## YInN2 (R-3m), external pressure of 4.5 GPa
DFT-PBE results
volume per atom: 14 Å3/atom

## MoReS2Se2 (P-6m2), biaxial ε∥ = -1%, (0001) plane
DFT (LDA) results
density of electronic states g(E) within roughly 0.2 eV on either side of the Fermi level: 0.406 states/eV per atom